First-principles data

Within r²SCAN, Mn1 Rh4 Sc3 (P4/mmm) is found to have a DOS at the Fermi level of 0.25 per eV per atom.